Calculated properties

r2SCAN predicts that Cu3Al4PS6 [R3] has a net magnetic moment μ of 0.00 Bohr magnetons per atom.

r2SCAN gives the (100) surface of Ca2As2O7 (calcium pyroarsenate) [P-1] a specific surface energy of 0.51 J/m^2.

HSE06 gives BeSi4O9 [C2] a theoretical band-gap energy of 7.65 eV.

r2SCAN+rVV10 predicts that SnLa3CsTe3 [Pmmn] has a net magnetic moment μ of 0.00 Bohr magnetons per atom.